First-principles data

hydrogen-terminated silicon (100)-(2×1) with singly capped dimer atoms, modified by adding 1.7 × 10¹⁴ cm⁻² of HF, recoil ejection of F from the surface, outward normal impulse on the fluorine atom, bound to 1 surface silicon atom and recessed 0.13 Å from the highest atom, recoil energy 7.781 eV, one trajectory in a 1.18 nm² cell at 0 K by r2SCAN molecular dynamics => force pulling the F atom back toward the surface at 6.26 fs 3.75 eV/Å, force pulling the F atom back toward the surface at 13.45 fs 3.25 eV/Å, force pulling the F atom back toward the surface at 20.51 fs 2.62 eV/Å, force pulling the F atom back toward the surface at 31.01 fs 1.99 eV/Å, force pulling the F atom back toward the surface at 43.01 fs 1.04 eV/Å, force pulling the F atom back toward the surface at 58.01 fs 0.47 eV/Å